* diamond cubic Si (Fd-3m), Cu on Si's site, charge +1, spin 1, about C3v symmetry, nucleus: Cu with 4 Si at 2.35 to 2.42 Å, part of the defect and with the most spin: DD-PBE0 on HSE06 geometries (remark: not checked against measurements; the ground state is unsure; rough, as it's sensitive to the k-mesh) CQ(⁶³Cu) -29.2 MHz
* ZnO, pair made of N at the O position and Cu at the Zn position, charge 0, spin 1, about C1 symmetry, nucleus: Cu with 1 N at 1.82 Å and 3 O at 1.98 to 2.02 Å, part of the defect and with the most spin: DD-PBE0 on HSE06 geometries (remark: not checked against measurements) CQ(⁶³Cu) -113 MHz